Calculated properties

Rh₅Ti (Cmmm, orthorhombic) by r²SCAN => real part of the dielectric constant at a wavelength of 633 nm -16, absorptive part ε2 of the complex permittivity for 633 nm light 41
MgNi₉Zr₂ (P4/mmm, tetragonal) by r²SCAN (remark: metallic, and in good metals electrons carry most of the heat) => ratio of bulk modulus to shear modulus 2.01, speed of sound (longitudinal) 5.94 km s⁻¹, speed of sound (transverse waves) 3.24 km s⁻¹, mean sound speed 3.62 km s⁻¹, Debye temperature θD 465 K, glass limit of κ_lat 1.3 W/(m·K)
C13H11N3O2 (P-1) by r2SCAN+rVV10 shifted to the HSE06 gap => refractive index extrapolated to infinite wavelength 1.88, high-frequency dielectric constant 3.54, index of refraction at 589 nm 2.00, long-wavelength Δn 0.604, birefringence at 589 nm 0.773, Abbe value 7.9
MgNiPd4Ga2 (P4/mmm) by r²SCAN => ρλ along the worst axis 25.8 ×10⁻¹⁶ Ω m²
BiMgRh₂ (I4/mmm, tetragonal) by r²SCAN => real part of the dielectric constant at a wavelength of 633 nm -1.6, absorptive part ε2 of the complex permittivity for 633 nm light 23
C12H15ClFN (P21) by r2SCAN with spin–orbit coupling => valence-band spin-splitting energy 0.00 meV, spin splitting ΔCB 0.00 meV
In₈La₃Pt₃ (C2/m, monoclinic) by r²SCAN => density of states at the Fermi energy 0.40 per eV per atom
Ga₄Zn₃ (R3̄, rhombohedral) by r²SCAN => abs. cross section per particle volume (small sphere in water, 400–700 nm) 2.3 μm²/μm³, abs. cross section per particle volume (small sphere in water, 700–1350 nm) 0.54 μm²/μm³
Co₃Ga₂Ti (P4/mmm, tetragonal) by r²SCAN => Ga 4p electron count per atom (filled states) 2.5, centre of gravity of the occupied Ga 4p states with respect to the Fermi energy -4.43 eV
Ge₂N₂O (Cmc2₁, orthorhombic) by r²SCAN => B0 48 GPa
BrClCu₂IK (P2₁/m, monoclinic) by r2SCAN+rVV10 => electric field gradient Vzz at Br 20.3 ×10²¹ V/m², asymmetry parameter η of the Br EFG tensor 0.50, Br NQCC (absolute value) 151 MHz, highest-frequency Br NQR line 78.6 MHz, electric field gradient Vzz at Cl 8.34 ×10²¹ V/m², asymmetry parameter η of the Cl EFG tensor 0.80
AlMoTi₆ (R3̄m, rhombohedral) by r²SCAN => NN Ti–Mo separation 2.66 Å, dNN(Ti–Ti) 2.73 Å, NN Ti–Al separation 2.85 Å